β-Ga2O3 in C2/m, hafnium atom occupying a gallium lattice site, Wyckoff letter i, multiplicity 4, first shell of 6 O, mean neighbour distance 2.00 Å, atoms exchanged with the pure elements; HSE06 (remark: a hybrid suits this metal reservoir poorly; not checked against measurements); midgap formation energy -5.08 eV; favored charge state for the Fermi level at the gap center 1 e; formation energy (charge +1, Fermi level at VBM) -7.19 eV
ZrO2 in P42/nmc, interstitial Pt; G₀W₀@r2SCAN + r2SCAN relaxation energies (remark: a lower state may be missing; spin-orbit coupling matters here, and is left out; less sure for a partly filled d or f shell; the host's gap may be too narrow; not converged with the cell's size; not checked against measurements); (2+/0) defect level above the top of the valence band 3.38 eV
reduced-density amorphous InGaZnO4 (ρ = 4.75 g cm⁻³), In atom (bonded to 5 O; 3.92 Å from the defect) at an O vacancy holding one H (charge -1; as H on metal; the missing O was bonded to 1 In, 1 Ga and 1 Zn; nearest metals In at 2.0 Å, Zn at 2.0 Å, Ga at 2.0 Å, Ga at 3.0 Å and Zn at 3.7 Å); LAK on r2SCAN geometries (remark: such values missed their lab check, which had only other elements; a learned potential made the glass; it may ionize in a larger cell; metals trap two of the electrons, and in HSE06 such forms are almost never as stable as charge +1); ¹¹⁵In nuclear quadrupole coupling constant (C_Q) 302 MHz
an isolated pair of neutral Ne and Os atoms, lowest electronic state found, classical scattering by the repulsive part of the potential, Os striking Ne at rest, by laboratory energy; scalar-relativistic r2SCAN (remark: not checked against measurements); nuclear stopping power per unit atomic number density at 1043 eV 603 eV Å²; nuclear stopping power per unit atomic number density at 3128 eV 1090 eV Å²; nuclear stopping power per unit atomic number density at 10427 eV 1900 eV Å²; nuclear stopping power per unit atomic number density at 31280 eV 2850 eV Å²
hexagonal GaN in P6_3mc, Mg interstitial at a threading edge dislocation, Burgers vector 1/3⟨11-20⟩, line along [0001], glide plane (1-100), core structure: 8 ring, one defect per 10.4 Å of line; HSE06 on r2SCAN geometries (remark: not checked against measurements); most stable charge state at the dislocation core with the Fermi level at mid-gap 0.00 e; equilibrium charge state q in the bulk for E_F = E_VBM + E_g/2 2 e; charge transition level ε(+2/0) at the dislocation core, relative to the bulk VBM 1.58 eV; charge transition level ε(0/-1) at the dislocation core, relative to the bulk VBM 2.30 eV; charge transition level ε(-1/-2) at the dislocation core, relative to the bulk VBM 2.33 eV
exchange reaction Si(CH3)4(g) + Si2H6(g) → SiH(CH3)3(g) + CH3SiH2SiH3(g); transition-state theory with Eckart tunneling on PW6B95-D3(BJ)//ωB97X-D3(BJ) (remark: not checked against measurements); log₁₀ of the second-order rate constant (cm³ molecule⁻¹ s⁻¹) in the infinite-pressure limit at 100 °C -54.0; log₁₀ of the second-order rate constant (cm³ molecule⁻¹ s⁻¹) in the infinite-pressure limit at 200 °C -45.6; log₁₀ of the second-order rate constant (cm³ molecule⁻¹ s⁻¹) in the infinite-pressure limit at 300 °C -40.1; log₁₀ of the second-order rate constant (cm³ molecule⁻¹ s⁻¹) in the infinite-pressure limit at 400 °C -36.3
α-Ta, titanium at a substitutional site; RPBE (remark: the same calculation in PBEsol missed its lab check); trace of the relaxation volume tensor -1.0 Å^3; formation energy sensitivity to equibiaxial tensile strain in the (110) plane, ∂E_form/∂ε 12 meV/%; strain derivative of the defect formation energy under uniaxial tension along [100] 3 meV/%
(001)-oriented polar orthorhombic Hf0.5Zr0.5O2 (space group Pca2_1) between short-circuited (110)-oriented molybdenum electrodes, abrupt-interface single-domain slab with 8 cation planes, ordered cation arrangement, film lattice imposed in plane on bcc Mo, zero of polarization at cubic fluorite, 1/2 N inserted at the top interface per topmost cation, P toward the top electrode; r2SCAN+rVV10 (remark: not checked against measurements); internal electric field along the film normal (positive along the polarization) -0.4 MV/cm